{"formula": "hexagonal Tl₂YCuSe₃", "sg": "#194", "xc": "r²SCAN+rVV10", "B0 [GPa]": 49}